compound, case, theory, remark, result
"initially bare TiN(100), after replacing 2.8 N per nm² by 3 F each", 0.71 nm² cell, r2SCAN+rVV10, "a rebuilt layer, which a real surface needn't reach; from a provisional projection", "ICOHP(F-Ti), mean for added F bonded to 2 Ti -3.14 eV; mean ICOBI per F–Ti bond, added F with 2 Ti neighbours 0.37"
"a rearranged form of fluorinated rutile TiO2(110), with terminal F and bridging F, after adsorbing 5.2 HF per nm²", 1.15 nm² cell, r2SCAN+rVV10, "a rebuilt layer, which a real surface needn't reach; from a provisional projection; sensitive to the slab's thickness", "ICOHP(F-Ti), mean for added F bonded to 1 Ti -6.01 eV; mean ICOBI per F–Ti bond, added F with 1 Ti neighbours 0.90"